First-principles data

Task: estimate the r2SCAN+rVV10 on r2SCAN geometries result for brittle cleavage on a (111) plane containing an interstitial boron layer in cubic Rh (Fm-3m) (B coverage 4.0 atoms nm⁻² or 1 per 4 primitive 1×1 cells, no net cell charge, cleavage through a 2.19 Å interlayer gap) (remark: not checked against measurements; r2SCAN probably overstates the clean faces' magnetism).
Answer: change in the relaxed work of separation per B atom (its segregation energy from the crystal to the new surface, negative if it embrittles) -0.20 eV, relative change in the relaxed work of separation (from the pure crystal's) -2.4 % and relaxed work of separation (both faces together) 5.19 J/m²